Computed values

r2SCAN+SOC gives the (110) face of tetragonal ordered Ga0.5Al0.5N (space group #123) (8.3 Å thick film) an electron affinity of 2.96 eV. DFT (PBE) predicts that Ir4Ni4Ge3Si5 (space group Pm) has a density of states within about 0.4 eV of the Fermi level of 0.335 states/eV per atom.